1. TiSrSb in I4/mmm: LDA density of states within about 0.2 eV of the Fermi level 1.190 states/eV per atom
2. ordered SrS₀.₅Se₀.₅ in P4/mmm: HSE06 computed band gap 3.26 eV
3. GaSnCsF₆ in P1, ε_[001] = -1.2%, uniaxial: SG4 volume 18.6 Å³ per atom
4. Rb2AuAgS2 in C2/m: PET-OMAD-S (machine-learned potential) bulk modulus 15 GPa